Calculated properties

reaction ZrCp2Cl2* → ZrCp2Cl* + Cl* on Si-terminated ZrSi2(021) (axes c < a < b) | optB88-vdW//rev-vdW-DF2 (remark: this method puts whole depositions too far uphill) | reaction energy (each species adsorbed separately) -0.28 eV